Calculated properties

* rhombohedral ordered ZnSe0.5Te0.5 in R3m, no. 160, (0001) plane strained biaxially by +1.2%: GGA-PBEsol (remark: doubtful) ε_⊥ (normal to the (0001) plane) -0.780 %
* rhombohedral nickel monoaluminide in R-3m, no. 166, (0001) plane strained biaxially by -0.8%: GGA-PBE ε_⊥ (normal to the (0001) plane) 0.410 %
* hexagonal Pt2Si3 in P63/mmc, no. 194, (0001) plane strained biaxially by +1.6%: GGA-PBE ε_⊥ (normal to the (0001) plane) -0.852 %
* CaCu5-type GdCu5, (0001) plane strained biaxially by +2%: GGA-PBEsol ε_⊥ (normal to the (0001) plane) -1.775 %
* rhombohedral La2PbTiO6 in R-3, no. 148, (0001) plane strained biaxially by +1.2%: GGA-PBE ε_⊥ (normal to the (0001) plane) -0.581 %
* In2AlGaO6 in R3, -2% biaxial strain in the (0001) plane: GGA-PBE ε_⊥ (normal to the (0001) plane) 1.542 %
* hexagonal TiCoSi in P-62m, no. 189, (0001) plane strained biaxially by +1%: GGA-PBE ε_⊥ (normal to the (0001) plane) -0.962 %
* hexagonal zinc telluride in P63mc, no. 186, (0001) plane strained biaxially by -2%: GGA-PBEsol ε_⊥ (normal to the (0001) plane) 1.240 %
* InGaZnO4 in R3m, +1% biaxial strain in the (0001) plane: GGA-PBE ε_⊥ (normal to the (0001) plane) -0.948 %
* rhombohedral ZrTi3MoN5 in R3m, no. 160, (0001) plane strained biaxially by -1.6%: GGA-PBEsol ε_⊥ (normal to the (0001) plane) 1.394 %
* Ga2AlP3 in P3m1, -1% biaxial strain in the (0001) plane: GGA-PBEsol ε_⊥ (normal to the (0001) plane) 0.511 %
* trigonal TiSnS4 in P-3m1, no. 164, (0001) plane strained biaxially by +0.8%: PBE+D3(BJ) ε_⊥ (normal to the (0001) plane) -0.520 %
* rhombohedral Fe3Co3S8 in R-3m, no. 166, (0001) plane strained biaxially by +1.5%: GGA-PBE ε_⊥ (normal to the (0001) plane) -1.333 %
* TaNbFe4In2 in R-3m, +1.2% biaxial strain in the (0001) plane: GGA-PBE ε_⊥ (normal to the (0001) plane) -0.838 %
* hexagonal lanthanum sesquioxide, (0001) plane strained biaxially by -1.5%: GGA-PBEsol ε_⊥ (normal to the (0001) plane) 1.929 %
* InGaSSe in P-6m2, -1.5% biaxial strain in the (0001) plane: PBE+D3(BJ) ε_⊥ (normal to the (0001) plane) 1.021 %
* hexagonal W5Ge3 in P63/mcm, no. 193, (0001) plane strained biaxially by +2.25%: GGA-PBEsol ε_⊥ (normal to the (0001) plane) -1.652 %
* CuInTe2 in R3m, -1.6% biaxial strain in the (0001) plane: GGA-PBEsol ε_⊥ (normal to the (0001) plane) 1.098 %
* hexagonal LuRuB in P-62m, no. 189, (0001) plane strained biaxially by +2%: GGA-PBEsol ε_⊥ (normal to the (0001) plane) -1.867 %
* hexagonal TiMoTe4 in P-6m2, no. 187, (0001) plane strained biaxially by +1.2%: rVV10 ε_⊥ (normal to the (0001) plane) -0.818 %
* gamma-gallium monoselenide, (0001) plane strained biaxially by +2%: PBE+D3(BJ) ε_⊥ (normal to the (0001) plane) -1.381 %
* SnGe7Si4 in P3m1, +2% biaxial strain in the (0001) plane: GGA-PBEsol ε_⊥ (normal to the (0001) plane) -0.694 %
* CuPt-type In0.5Al0.5P, (0001) plane strained biaxially by -2.4%: GGA-PBEsol ε_⊥ (normal to the (0001) plane) 1.458 %
* Ca3SnI8 in P3m1, +1% biaxial strain in the (0001) plane: rev-vdW-DF2 ε_⊥ (normal to the (0001) plane) -0.839 %